Simulation summary

Within r2SCAN meta-GGA, the (001) surface of YMg7 (space group Cmcm) (remark: on (001), next to Y) is found to have a r²SCAN barrier height ΔE‡ for dissociating adsorbed H2 of 0.17 eV and a H2 dissociation TS energy (r2SCAN) of -0.01 eV.

Sr2Zr3N5 (space group P2_1/m) was studied in a learned potential, Reuss's bound at 300 K, on a structure that the potential relaxed and DFT didn't, where its MLIP-predicted bulk modulus (Reuss average) at 300 K equals 153.8 GPa.

the (100) pyrite-type RhTe2 surface (slab: large) was studied in r2SCAN meta-GGA, where its r2SCAN-calculated oxygen adsorption energy ΔE_O equals 1.93 eV, its ΔE_ads(OOH) at the r²SCAN level equals 3.78 eV and its E_ads(O) − E_ads(OOH) (r²SCAN) equals -1.85 eV.

the (112) TiVCo2SnBi surface (space group P-4m2) (without spin polarization) was studied in r2SCAN meta-GGA, where its work function φ equals 4.32 eV.

Within r2SCAN meta-GGA, YAsO (space group P4/nmm) is found to have a net magnetic moment μ of 0.00 μB per atom.

Within r2SCAN meta-GGA, In2Mo4N3 (space group P-6m2) is found to have a D_calc of 9.17 g/cc, an energy above the convex hull of competing phases of 172 meV per atom, a cohesive energy E_c of 4.84 eV per atom and a Fermi-level density of states of 0.44 per eV per atom.

the (010) ScRu3Al2 surface (space group Cmmm) was studied in r2SCAN meta-GGA, where its r2SCAN-calculated energy of nondissociative adsorption of N2 equals -1.53 eV.

Within r2SCAN+U, the (210) NiNb2O6 surface (space group P4_2/mnm) is found to have a surface energy σ of 1.23 J m-2.

K2SiO3 (space group Cmce) was studied in r2SCAN meta-GGA, where its formation energy per atom equals -2.54 eV per atom. When K2SiO3 (phase not stated) is measured, the formation enthalpy is -372.5 kcal/mol (298 K, crystalline, from the elements).

Within r2SCAN meta-GGA, Ta6In3C4 (space group R-3m) is found to have a formation energy per atom of -0.52 eV per atom.

the (201) WGe surface (space group P2_13) was studied in r2SCAN meta-GGA, where its surface energy σ equals 1.84 J m-2.

Li2Mn2O7 (space group C2/c) was studied in r2SCAN+rVV10 (remark: the magnetic order is undecided), where its net magnetic moment μ equals 0.18 μB per atom.

Within r2SCAN meta-GGA, Hf2Ni2InSb (space group I-42d) is found to have a formation energy per atom of -0.64 eV per atom.

Within r2SCAN meta-GGA, CaTa8O18F6 (space group Pmmm) is found to have a D_calc of 6.70 g/cc, an energy above the convex hull of competing phases of 54 meV per atom and a cohesive energy E_c of 6.94 eV per atom.

Within r2SCAN meta-GGA, the (010) Cs2SnF4 surface (space group Cmcm) (remark: about 1.2 eV less on a face of like energy) is found to have a depth of the valence band maximum below the vacuum level in semilocal DFT of 4.55 eV and a CBM depth below vacuum (semi-local functional) of 2.38 eV.

Within r2SCAN+rVV10, the (010) surface of Zn4Ga7O4N7HF (space group Pmn21) is found to have a depth of the valence band maximum below the vacuum level in semilocal DFT of 8.90 eV and a CBM depth below vacuum (semi-local functional) of 7.32 eV.

Cs2NdTbTe4 (space group P2/m) was studied in r2SCAN meta-GGA, where its D_calc equals 5.46 g/cc and its energy above the convex hull of competing phases equals 3 meV per atom.

Within r2SCAN meta-GGA, KBaSrYTi4O12 (space group P2/c) is found to have an energy gain on self-trapping of an excess electron of 0.84 eV, a self-trapped electron level depth of 1.99 eV and a depth of the self-trapped electron level on Ti of 1.99 eV.

MoSeS (space group P6_3mc) was studied in HSE06+D3, where its net magnetic moment μ equals 0.00 μB per atom.

Pb2Pa2O7 (space group Fd-3m) was studied in r2SCAN+rVV10, where its formation energy per atom equals -2.88 eV per atom.

BeCN2 (space group P21/c) was studied in r2SCAN meta-GGA, where its cell volume per atom equals 7.5 Å3/atom.

the (110) NbIn4 surface (space group Im-3m) was studied in r2SCAN meta-GGA, where its work function φ equals 4.05 eV.

Sr4AgTe5 (space group P3m1) was studied in r2SCAN meta-GGA (remark: the magnetic order is undecided), where its maximum on-site magnetic moment equals 0.15 μB, its μ_0M_s equals 0.01 T, its spin polarization ratio at the Fermi energy (absolute value) equals 27 % and its energetic preference for ferromagnetism over the lowest-lying alternative ordering equals -0.4 meV per magnetic atom.

Within HSE06 hybrid DFT, Sr3AsN (space group Pnma) is found to have a calculated minimum direct band gap of 1.55 eV and a calculated electronic band gap E_g with SOC included of 1.54 eV.